DFT results

At the DFT-r2SCAN level, kesterite-type Cu2ZnGeS4 shows a closest Ge–S contact distance of 2.26 angstrom, a closest Cu–S contact distance of 2.28 angstrom and a closest Zn–S contact distance of 2.33 angstrom.
According to r²SCAN+U, NiGa(BO3)2 in P-1 (remark: without LO-TO splitting) has a highest-frequency Γ mode without LO–TO splitting of 1287 cm⁻¹.